| crystal | space group | functional | result |
|---|---|---|---|
| ScZrGa | P63/mmc | r²SCAN | L* value 73; colour parameter a* 4; b* (CIELAB color) 0.00; C*_ab 4 |
| Sc2Ir3Al | Cmmm | r²SCAN | absorption cross section per unit volume of a small sphere in water from 400 to 700 nm 18 μm²/μm³; absorption cross section per unit volume of a small sphere in water from 700 to 1350 nm 5.0 μm²/μm³ |
| Fe₈SiO₁₂ | P2₁/m | r2SCAN+U | conduction-band effective mass 24.00 m_e |
| ordered CsI₀.₃₇₅Br₀.₆₂₅ | R-3m | r2SCAN + SOC | r2SCAN+SOC band gap 4.33 eV |
| Zr2Ti5Co2Rh | P4/mbm | r²SCAN | product of resistivity and electron mean free path along the least favourable axis 27.9 ×10⁻¹⁶ Ω m² |
| C6H10N8O8Zn3 | P21/c | r2SCAN+rVV10 | K/G 2.14; longitudinal sound velocity 4.32 km s⁻¹; shear sound velocity 2.32 km s⁻¹; mean sound speed 2.59 km s⁻¹; Debye temperature 357 K; minimum lattice thermal conductivity 1.1 W/m·K |
| Rh₂Ni₆Fe | C2/m | r²SCAN | Fe magnetic moment 3.21 μB; Rh magnetic moment 0.79 μB |
| MnNbS5 | P21/m | HSE | computed VBM–CBM gap 0.0 eV |